Computed values

r²SCAN+rVV10 gives a gain peak (mostly the Si-H stretch of SiH bonded to three Si) in the infrared difference spectrum (after less before, reacting groups only, field normal to the surface, 20 cm-1 line width) of the step H2Se(g) → SeH* + H* (at the two atoms of one dimer (bare Si and bare Si)) on (2×1) Si(001) with Cl termination everywhere else (2.4 nm² cell) (remark: not checked against measurements; this method's intensities are noisy on Si and Ge, and weak ones by twofold or more; the product may have lower forms) a ΔI_IR gained per cell (equal-height single line) of 3.5 km/mol.
r²SCAN+rVV10 gives a gain peak (mostly the antisymmetric C-H stretch of CH3 bonded to Si) in the infrared difference spectrum (after less before, reacting groups only, field normal to the surface, 20 cm-1 line width) of the step SiMe3(NMe2) → SiMe3* + NMe2* on clean monoclinic HfO₂(-111) surface (1.3 nm² cell) (remark: not checked against measurements; the product may have lower forms) a ΔI_IR gained per cell (equal-height single line) of 19 km/mol.